Simulation summary

## clean monoclinic HfO2(-111) slab, Hf atom (in Cl3Hf; bonded to 3 Cl, and to 2 O of the surface) of the adsorbed product of the step HfCl4 → HfCl3* + Cl*, adsorbed at a surface density of 0.76 × 10¹⁴ per cm²
PBEsol ΔSCF on r²SCAN+rVV10 geometries results
remark: not checked against measurements; the product may have lower forms; less sure for a transition metal in a compound
core-level Hf 4f7/2 binding-energy shift (relative to Hf bonded to 4 Cl in gaseous HfCl4): -2.04 eV